Simulation summary

formula & system & method & remark & result \\
\hline
amorphous phase of In-Ga-Zn-O with 1:3:2 cation stoichiometry & Ga atom (bonded to 4 O at 1.82 to 1.86 Å), non-defective cell, melt-quench realization 1 & r2SCAN with semicore states & such values missed their lab check; a learned potential made the glass & quadrupole coupling C_Q of ⁷¹Ga 12.3 MHz \\
amorphous gallium zinc oxide with an atomic Ga:Zn ratio of 5:1 & Ga atom (bonded to 5 O; 3.29 Å from the defect) at an O vacancy holding one H (charge +1; as H on metal; the missing O was bonded to 2 Ga and 2 Zn; nearest metals Ga at 1.9 Å, Zn at 2.0 Å, Zn at 2.3 Å, Ga at 2.4 Å and Ga at 3.2 Å) & r²SCAN & such values missed their lab check; a learned potential made the glass & quadrupole coupling C_Q of ⁷¹Ga -19.3 MHz; field-gradient asymmetry η 0.35 \\
amorphous phase of In-Ga-Zn-O with 2:2:1 cation stoichiometry & Ga atom (bonded to 4 O; 2.72 Å from the defect) at interstitial H (charge -1; as a hydroxyl; nearest metals In at 2.6 Å, Ga at 2.7 Å, In at 2.8 Å, In at 2.9 Å and In at 2.9 Å) & r²SCAN & such values missed their lab check; a learned potential made the glass; the structure isn't a minimum in HSE06; metals trap two of the electrons, and in HSE06 such forms are almost never as stable as charge +1; includes a lasting rearrangement of the glass & quadrupole coupling C_Q of ⁷¹Ga 11.6 MHz; field-gradient asymmetry η 0.23 \\
amorphous indium gallium oxide with an atomic In:Ga ratio of 1:1 & Ga atom (bonded to 4 O; 3.85 Å from the defect) at interstitial H (charge -1; as H on metal; nearest metals Ga at 1.8 Å, In at 2.0 Å, In at 2.7 Å, In at 3.1 Å and In at 3.4 Å) & r²SCAN & such values missed their lab check; a learned potential made the glass; usually not the lowest form at this charge; includes a lasting rearrangement of the glass & quadrupole coupling C_Q of ⁷¹Ga 13.6 MHz; field-gradient asymmetry η 0.30 \\
amorphous phase of In-Ga-Zn-O with 3:2:1 cation stoichiometry & Ga atom (bonded to 5 O; 2.70 Å from the defect) at interstitial H (charge -1; as H on metal; nearest metals In at 1.7 Å, In at 2.0 Å, Ga at 2.6 Å, Ga at 2.7 Å and Ga at 3.5 Å) & r²SCAN & such values missed their lab check; a learned potential made the glass; usually not the lowest form at this charge & quadrupole coupling C_Q of ⁷¹Ga -25.1 MHz; field-gradient asymmetry η 0.59 \\
low-density a-InGaZnO4 (ρ = 4.75 g/cm³) & Ga atom (bonded to 4 O; 3.63 Å from the defect) at an O vacancy (charge +2; the missing O was bonded to 2 In and 1 Ga; nearest metals Ga at 1.7 Å, In at 2.5 Å, In at 2.7 Å, Zn at 3.1 Å and In at 3.4 Å) & LAK on r2SCAN geometries & such values missed their lab check; a learned potential made the glass & quadrupole coupling C_Q of ⁷¹Ga -28.3 MHz \\
amorphous In-Ga-Zn oxide (In:Ga:Zn = 10:1:1) & Ga atom (bonded to 4 O; 3.62 Å from the defect) at an O vacancy (charge +2; the missing O was bonded to 2 In, 1 Ga and 1 Zn; nearest metals Zn at 1.9 Å, In at 2.3 Å, In at 2.5 Å, Ga at 2.5 Å and Ga at 3.6 Å) & r²SCAN & such values missed their lab check; a learned potential made the glass; the sign means little, as η is near 1 & quadrupole coupling C_Q of ⁷¹Ga -14.9 MHz; field-gradient asymmetry η 0.94 \\
amorphous gallium zinc oxide with an atomic Ga:Zn ratio of 1:2 & Ga atom (bonded to 4 O; 3.51 Å from the defect) at interstitial H (charge -1; as H on metal; nearest metals Zn at 1.6 Å, Zn at 1.7 Å, Zn at 2.9 Å, Ga at 3.0 Å and Zn at 3.2 Å) & HSE06 on r2SCAN geometries & such values missed their lab check; a learned potential made the glass; usually not the lowest form at this charge & quadrupole coupling C_Q of ⁷¹Ga 17.5 MHz \\
amorphous gallium zinc oxide with an atomic Ga:Zn ratio of 2:1 & Ga atom (with a share of the trapped electrons; neighbours O at 1.91, 2.02 and 2.04 Å; nearest metal Zn at 2.63 Å; 1.41 Å from the defect) at an O vacancy holding one H (charge -1; as H on metal; the missing O was bonded to 2 Ga and 1 Zn; nearest metals Ga at 1.4 Å, Zn at 1.5 Å, Ga at 2.1 Å, Zn at 3.1 Å and Ga at 3.3 Å) & HSE06 on r2SCAN geometries & such values missed their lab check; a learned potential made the glass; metals trap two of the electrons, and in HSE06 such forms are almost never as stable as charge +1 & quadrupole coupling C_Q of ⁷¹Ga -33.6 MHz; field-gradient asymmetry η 0.45 \\
amorphous phase of In-Ga-Zn-O with 2:3:1 cation stoichiometry & Ga atom (bonded to 4 O; 3.17 Å from the defect) at interstitial H (charge +1; as a hydroxyl; nearest metals Ga at 2.4 Å, In at 2.6 Å, In at 2.9 Å, Zn at 3.0 Å and Ga at 3.1 Å) & r²SCAN & such values missed their lab check; a learned potential made the glass; includes a lasting rearrangement of the glass & quadrupole coupling C_Q of ⁷¹Ga 21.2 MHz; field-gradient asymmetry η 0.39 \\
amorphous Ga2O3 (a-Ga2O3) & Ga atom (neighbours O at 1.79, 1.85, 1.94 and 2.07 Å; nearest metal Ga at 3.01 Å; 2.43 Å from the defect) at an O vacancy (charge +2; the missing O was bonded to 3 Ga; nearest metals Ga at 2.4 Å, Ga at 2.5 Å, Ga at 2.6 Å, Ga at 3.5 Å and Ga at 3.5 Å) & HSE06 on r2SCAN geometries & such values missed their lab check; a learned potential made the glass; includes a lasting rearrangement of the glass & quadrupole coupling C_Q of ⁷¹Ga 55.4 MHz; field-gradient asymmetry η 0.61 \\
amorphous indium gallium oxide with an atomic In:Ga ratio of 2:1 & Ga atom (bonded to 4 O at 1.83 to 1.93 Å), non-defective cell, melt-quench realization 2 & LAK on r2SCAN geometries & such values missed their lab check; a learned potential made the glass; the sign means little, as η is near 1 & quadrupole coupling C_Q of ⁷¹Ga -16.5 MHz \\